| formula | symmetry | case | method | remark | result |
|---|---|---|---|---|---|
| Au2Ag12In5 | - | (100)-oriented slab, thickness ≈ 13 Å, indices referred to the ordered cell, Sn substituted for the outermost In | r2SCAN meta-GGA | - | density of states within about 0.2 eV of the Fermi level 0.325 states/eV per atom |
| LaCuCoP2 | I-4m2 | - | HSE06 hybrid DFT | - | density of states within about 0.2 eV of the Fermi level 0.340 states/eV per atom |
| La2Sc2Ge2N | I4/mmm | - | N12 | - | density of states within about 0.2 eV of the Fermi level 0.865 states/eV per atom |
| La5Ag3 | P4/mmm | - | r2SCAN+D3(BJ) | - | density of states within about 0.2 eV of the Fermi level 1.073 states/eV per atom |
| VCr(010) | Cmmm | 8.3 Å thin film | mBEEF | doubtful: the cell isn't fully relaxed | density of states within about 0.2 eV of the Fermi level 0.891 states/eV per atom |
| HfTaC2 | P4/nmm | - | r2SCAN meta-GGA | - | density of states within about 0.2 eV of the Fermi level 0.254 states/eV per atom |
| Co2NiGa3 | P4/mmm | - | r2SCAN meta-GGA | - | density of states within about 0.2 eV of the Fermi level 0.449 states/eV per atom |
| ZrCoC(10-10) | P-62m | 20.6 Å thin film | DFT (PBEsol) | - | density of states within about 0.2 eV of the Fermi level 0.640 states/eV per atom; spin polarisation near the Fermi level 13.97 %; largest spin moment on one atom 0.571 μB |
| La3Zn2(101) | I4/mmm | 11.0 Å thin film | r2SCAN meta-GGA | - | density of states within about 0.2 eV of the Fermi level 1.108 states/eV per atom |
| VCoPtPd | I-4m2 | - | r2SCAN meta-GGA | doubtful | density of states within about 0.2 eV of the Fermi level 0.556 states/eV per atom; mean Fermi velocity 3.485 10⁵ m/s; spin polarisation near the Fermi level -46.99 %; largest spin moment on one atom 1.762 μB |
| ZrNb2Mo(110) | P4/mmm | 4.6 Å thin film | r2SCAN+SOC | - | density of states within about 0.2 eV of the Fermi level 1.311 states/eV per atom |
| Ti2RuNiGe2(110) | Pmn21 | 9.7 Å thin film | r2SCAN meta-GGA | - | density of states within about 0.2 eV of the Fermi level 0.664 states/eV per atom |